Within GGA-PBEsol, BiNSc3 [#221] is found to have a compression modulus of 109 GPa.
Within r²SCAN, CuGdMnNi3 [#160] is found to have a compression modulus of 136 GPa.
Within r2SCAN+U, MnO3Zn2 [#9] is found to have a compression modulus of 139 GPa.
Within r²SCAN, BiErO4 [#13] is found to have a compression modulus of 145 GPa.
Within r²SCAN, AlMg7O32Ti16 [#215] is found to have a compression modulus of 183 GPa.
Within r²SCAN, CN4Ti5 [#87] is found to have a compression modulus of 289 GPa.
Ca5RhSm2 [#166] was studied in GGA-PBEsol, where its compression modulus equals 20 GPa.
C3HfNb2 [#164] was studied in r²SCAN, where its compression modulus equals 289 GPa.